Calculated properties

crystal & space group & system & method & remark & result \\
\hline
monoclinic TlPb$_{2}$Cl$_{4}$F$_{3}$ & C2/m & - & r²SCAN+rVV10 & - & calculated E$_{g}$^dir 2.79 eV \\
monoclinic BaIr$_{2}$Ge$_{2}$ & P2$_{1}$/c & (110)-oriented surface & r²SCAN+rVV10 & - & surface energy per unit area 1.11 J/m^2 \\
cubic CeRh & Pm$\bar{3}$m & (110)-oriented surface & DFT (PBE) & - & surface energy per unit area 0.84 J/m^2 \\
tetragonal LaRh$_{2}$Si$_{2}$ & I4/mmm & (001)-oriented surface & r2SCAN meta-GGA & - & surface energy per unit area 1.36 J/m^2 \\
GaAs doped to 10^15.15 cm⁻³ with zinc, grown at 875 °C in 10^−1 bar of hydrogen with the anion chemical potential a fraction 0.3 of the way from the anion-poor to the anion-rich limit, and subsequently annealed at 475 °C & - & - & VASP (PBEsol) & in holes, at the solubility limit & log₁₀(doping limit/cm⁻³) 20.52 \\
cubic Pt$_{2}$ZrIn & Fm$\bar{3}$m & (211)-oriented surface & r2SCAN meta-GGA & - & WF 4.06 eV \\
GeI2 & Pmmn & (013) surface & r²SCAN+D4 & perhaps lowered by a distortion & surface energy per unit area 0.10 J/m^2 \\
GaAs with 10% GaP, doped with 10^15.4 cm⁻³ Be, grown at 800 °C with anion share 0.55 & - & - & our DFT code (r²SCAN) & an upper limit & log10 of the compensating charge concentration in cm⁻³ 12 \\
monoclinic TlSbO$_{3}$ & C2/m & - & r²SCAN+rVV10 & - & ΔE$_{f}$ -1.42 eV/atom \\
hexagonal NiCuBe$_{6}$ & P$\bar{6}$m2 & (11$\bar{2}$0)-oriented surface, treated as non-magnetic & DFT (PBE) & - & WF 4.54 eV \\
rhombohedral Pa$_{3}$O$_{4}$N$_{2}$Br & R$\bar{3}$m & - & DFT (PBE) & - & ΔE$_{f}$ -2.78 eV/atom \\
monoclinic RbSbO$_{2}$ & C2/c & - & r²SCAN+rVV10 & - & ΔE$_{f}$ -1.68 eV/atom \\